Ba8CuGa2 (C2/m, No. 12) | PET-OMat-S (machine-learned potential) | shear modulus (VRH average) 6.98 GPa | VRH Young's modulus 17.78 GPa | νH 0.273